| Formula | Space group | System | Method | Remark | Isotropic ⁷³Ge hyperfine coupling a [MHz] | Axial ⁷³Ge hyperfine coupling b (A∥ = a + 2b) [MHz] |
|---|---|---|---|---|---|---|
| Ge | - | defect pair of a substitutional sulfur impurity and a substitutional aluminum impurity (S_{Ge}–Al_{Ge}), at the measured lattice, charge 0, spin 1/2, about C3v symmetry, nucleus: Ge with 4 Ge at 2.45 Å, 6.1 Å from the atom with the most spin, mean of 6 alike | DD-PBE0 on HSE06 geometries | the cell is far too small for this state; sensitive to the k-mesh; the isotropic part lacks core polarization | -16.9 | -0.38 |
| rutile GeO2 | P42/mnm | oxygen divacancy (V_{O}–V_{O}), charge +1, spin 1/2, about C2h symmetry, nucleus: Ge with 4 O at 1.86 to 1.97 Å, with the most spin, mean of 2 alike | DD-PBE0 on HSE06 geometries | the isotropic part lacks core polarization | -587 | -7.55 |